- amorphous W60Zr24B16: r²SCAN (remark: a learned potential made the glass) dens. 13.6 g/cm^3
- a-Ge13Sb9Te78: r2SCAN+rVV10 (remark: a learned potential made the glass) harmonic specific heat at 100 K 0.173 J/g·K, harmonic specific heat at 150 K 0.190 J/g·K, harmonic specific heat at 200 K 0.197 J/g·K, harmonic specific heat at 250 K 0.201 J/g·K, harmonic specific heat at 300 K 0.203 J/g·K, harmonic specific heat at 400 K 0.205 J/g·K
- amorphous 50.3SiO2·19.5Al2O3·23.9TiO2·6.3B2O3: r2SCAN+rVV10 (remark: a learned potential made the glass) average Born effective charge of Al 2.88 e, average Born effective charge of B 2.35 e, average Born effective charge of O -1.83 e, average Born effective charge of Si 3.39 e, average Born effective charge of Ti 4.09 e
- amorphous 62.6ZnO·9.9Al2O3·19.8SiO2·7.7SnO2: r2SCAN+rVV10 (remark: a learned potential made the glass) ε∞ 3.41, ε_static 10.7
- amorphous 26.6Ta2O5·73.4TeO2: r2SCAN+rVV10 (remark: a learned potential made the glass; this method failed its lab check; its conductivities tend to be low) κAF(100 K) 0.300 W m-1 K-1, κAF(150 K) 0.394 W m-1 K-1, κAF(200 K) 0.461 W m-1 K-1, κAF(250 K) 0.510 W m-1 K-1, κAF(400 K) 0.594 W m-1 K-1, κAF(500 K) 0.621 W m-1 K-1
- a-Ge21Te35S44: r2SCAN+rVV10 (remark: a learned potential made the glass; the alloy has partly unmixed) dens. 3.96 g/cm^3
- a-As31Te17Se52: r2SCAN+rVV10 (remark: a learned potential made the glass; this method failed its lab check; its conductivities tend to be low) κAF(100 K) 0.130 W m-1 K-1, κAF(150 K) 0.136 W m-1 K-1, κAF(200 K) 0.139 W m-1 K-1, κAF(250 K) 0.141 W m-1 K-1, κAF(400 K) 0.142 W m-1 K-1, κAF(500 K) 0.143 W m-1 K-1
- amorphous 46.1HfO2·28.3BaO·20.9SiO2·4.7Al2O3: r2SCAN+rVV10 (remark: a learned potential made the glass) harmonic specific heat at 500 K 0.389 J/g·K, harmonic specific heat at 600 K 0.404 J/g·K
- amorphous W74B26: r²SCAN (remark: a learned potential made the glass; not converged) thermoelectric power (TEP) at 300 K -2.5 uV/K
- amorphous Al65La35 oxide: r2SCAN+rVV10 (remark: a learned potential made the glass) average Born effective charge of Al 2.72 e, average Born effective charge of La 3.99 e, average Born effective charge of O -2.10 e
- amorphous As23Ge21Te56: r2SCAN+rVV10 (remark: a learned potential made the glass) mass density ρm 5.319 g/cm^3, E-modulus 22.114 GPa, average coordination number Z 2.677, bond length (mean) 2.633 Å, formation energy 0.080 eV atom⁻¹
- amorphous 72.2HfO2·18.3Ta2O5·9.5BaO: r2SCAN+rVV10 (remark: a learned potential made the glass) amorphous limit of thermal conductivity (Cahill–Pohl) at 300 K 0.85 W m-1 K-1, κ_min (Cahill-Pohl, high-T limit) 0.93 W m-1 K-1, longitudinal sound velocity 4.48 km s⁻¹, transverse acoustic velocity 2.37 km s⁻¹
- a-Ti33.33O66.67 (at.%), substitutional sulfur on the oxygen site, mean of the individual site values: HSE06 (remark: this method failed its lab check; a learned potential made the glass) effective on-site correlation energy U at charge +1 -1.43 eV, effective on-site correlation energy U at charge 0 1.74 eV
- amorphous Al55Hf35Si10 oxide: r2SCAN+rVV10 (remark: a learned potential made the glass) dens. 5.80 g/cm^3
- a-Ti62Zn12N26: r²SCAN (remark: a learned potential made the glass; some cells are partly ordered; this method failed its lab check) thermal conductivity k at 300 K 3.78 W m-1 K-1, charge-carrier thermal conductivity at 300 K 3.08 W m-1 K-1, lattice thermal conductivity at 300 K 0.69 W m-1 K-1
- Fe69Co16Sc15 metallic glass: r²SCAN (remark: a learned potential made the glass; some cells are partly ordered) dens. 6.79 g/cm^3